Calculated properties

m-HfO<sub>2</sub>(010) between two W(110) contacts (5.6 extra O/nm²), model's 5 W atoms bonded to nine W and two O in the electrode in a stack
functional: PBEsol on r²SCAN geometries
remark: atoms' shifts narrowly missed their lab check; one small model of the interface
mean initial-state W 4f BE shift vs. the mean BE inside the electrode: 0.35 eV
minimum initial-state contribution to the W 4f binding-energy shift, measured from the mean line inside the electrode: 0.28 eV
W 4f ΔBE (initial state, max) vs. the electrode-interior average: 0.46 eV